Q: What does rev-vdW-DF2//r²SCAN+rVV10 give for the reaction F(g) → F(surface) on clean Cu(110) surface after uptake of 8.4 F atoms/nm² (lateral cell area of 0.72 nm²) (remark: r2SCAN+rVV10 missed its lab check)?
A: The mean reaction energy (from zero up to this coverage) is -4.09 eV.

Q: What does HSE06//r²SCAN+rVV10 give for the reaction OH(surface) + HF(g) → F(surface) + H2O(g) on hydroxylated rutile SnO2(110), with 4.7 terminal OH and 4.7 bridging OH per nm², after replacing 2.3 OH per nm² by F (1.29 nm² cell) (remark: not checked against measurements; sensitive to the slab's thickness)?
A: The mean reaction energy (from zero up to this coverage) is -0.25 eV and the mean reaction energy (from 0.8 per nm² up to this coverage) is -0.26 eV.

Q: What does RPBE//r²SCAN+rVV10 give for the reaction O(surface) + 2 HCl(g) → 2 Cl(surface) + H2O(g) on initially clean, siloxane-terminated α-quartz SiO2(0001) with 1.4 O/nm² replaced by Cl (2 Cl per O) (lateral cell area of 1.44 nm²) (remark: not checked against measurements; a rebuilt layer, which a real surface needn't reach)?
A: The mean reaction energy (from zero up to this coverage) is 0.31 eV and the mean reaction energy (from 0.7 per nm² up to this coverage) is -0.02 eV.

Task: estimate the HSE06//r²SCAN+rVV10 result for the reaction O(surface) + 2 HF(g) → 2 F(surface) + H2O(g) on surface of amorphous Al2O3, initially clean, on which O atoms at an areal density of 9.9 nm⁻² have each been replaced with 2 F (lateral cell area of 1.11 nm²) (remark: not checked against measurements; a rebuilt layer, which a real surface needn't reach; one patch of a glass that a learned potential made; the slab may be too thin).
Answer: mean reaction energy (from zero up to this coverage) -1.62 eV and mean reaction energy (from 7.2 per nm² up to this coverage) -1.22 eV

Task: estimate the RPBE//r²SCAN+rVV10 result for the reaction OH(surface) + 1/2 F2(g) → F(surface) + 1/2 O2(g) + 1/2 H2(g) on HfO2(-111) in the monoclinic phase, hydroxylated, with 2.3 atop and 2.3 bridge-site OH per nm² and 0.8 OH per nm² exchanged for F (lateral cell area of 1.31 nm²) (remark: not checked against measurements).
Answer: mean reaction energy (from zero up to this coverage) -0.99 eV

Task: estimate the HSE06//r²SCAN+rVV10 result for the reaction NH2(surface) + 1/2 F2(g) → F(surface) + 1/2 N2(g) + H2(g) on β-Si3N4(0001) with 6.0 NH2 and 6.0 NH per nm², after replacing 0.7 NH2 per nm² by F (1.50 nm² cell) (remark: not checked against measurements).
Answer: mean reaction energy (from zero up to this coverage) -2.85 eV

Task: estimate the rev-vdW-DF2//r²SCAN+rVV10 result for the reaction H2O(g) → O(surface) + H2(g) on clean Al(111) surface after uptake of 21.8 O atoms/nm² (lateral cell area of 0.83 nm²) (remark: r2SCAN+rVV10 missed its lab check; a rebuilt layer, which a real surface needn't reach).
Answer: mean reaction energy (from zero up to this coverage) -2.51 eV

Q: What does RPBE//r²SCAN+rVV10 give for the reaction O(surface) + Cl2(g) → 2 Cl(surface) + 1/2 O2(g) on initially bare rutile-phase TiO2(110) with O replaced by Cl (2 Cl per O) at an areal density of 1.7 O nm⁻² (lateral cell area of 1.15 nm²) (remark: not checked against measurements; a rebuilt layer, which a real surface needn't reach; sensitive to the slab's thickness)?
A: The mean reaction energy (from zero up to this coverage) is 0.06 eV.

Task: estimate the HSE06//r²SCAN+rVV10 result for the reaction 1/2 Br2(g) → Br(surface) on initially bare Ge(100), with buckled dimers (p(2×2)), after adsorbing 9.4 Br per nm² (1.28 nm² cell) (remark: r2SCAN+rVV10 missed its lab check on metals; a rebuilt layer, which a real surface needn't reach).
Answer: mean reaction energy (from zero up to this coverage) -1.33 eV and mean reaction energy (from 7.8 per nm² up to this coverage) -0.78 eV

Task: estimate the r²SCAN+rVV10 result for the reaction 1/2 H2(g) → H(surface) on H-adsorbed diamond(100) (θ = 2.0 H/nm², clean starting surface: 2×1, symmetric dimers) (lateral cell area of 1.01 nm²) (remark: this method missed its lab check on metals; r2SCAN+rVV10's magnetism here may be an artefact).
Answer: mean reaction energy (from zero up to this coverage) -2.08 eV

Q: What does rev-vdW-DF2//r²SCAN+rVV10 give for the reaction O(surface) + 2 HCl(g) → 2 Cl(surface) + H2O(g) on (111) surface of cubic bixbyite Y2O3, initially clean, after substitution of 2 Cl for each of 1.5 O atoms per nm² (lateral cell area of 1.94 nm²) (remark: not checked against measurements)?
A: The mean reaction energy (from zero up to this coverage) is -3.43 eV and the mean reaction energy (from 0.5 per nm² up to this coverage) is -3.37 eV.

Task: estimate the rev-vdW-DF2//r²SCAN+rVV10 result for the reaction H(g) → H(surface) on clean Ir(100) surface after uptake of 20.4 H atoms/nm² (lateral cell area of 1.18 nm²) (remark: r2SCAN+rVV10 missed its lab check).
Answer: mean reaction energy (from zero up to this coverage) -2.99 eV